Calculated properties

r²SCAN+SOC run on NiAu3As8 in R-3, neutral point defect Vac_As (next to 1 As, 2 Au and 1 Ni), calculated in a cell of 24 atoms finished: N(E) within ~0.4 eV of E_F = 0.410 states/eV per atom
r2SCAN run on TaWMoSi6 in I4mm, (110) surface, 6.8 Å film finished: average nearest-neighbor distance ⟨d_NN⟩ = 2.559 Å, extent of the slab's atomic coordinates along the surface normal = 4.637 Å, minimum nearest-neighbour distance = 2.490 Å